First-principles data

Crystal, Case, Theory, Remark, "Reaction energy per molecule (from the uncoated surface and the gas, negative if favourable) [eV]"
"4H-SiC(0001), with one OH on each top Si atom", "ordered monolayer of the aminosilane C10H17NSi (O-H* + R-SiMe2(NMe2) → O-SiMe2R* + HNMe2, R = phenyl), 2.04 molecules per nm², 1 per cell", r²SCAN+rVV10 on rev-vdW-DF2 geometries, not checked against measurements; on the hexagonally stacked one of this polytype's two terraces; the reference surface relaxed to a lower form, -0.61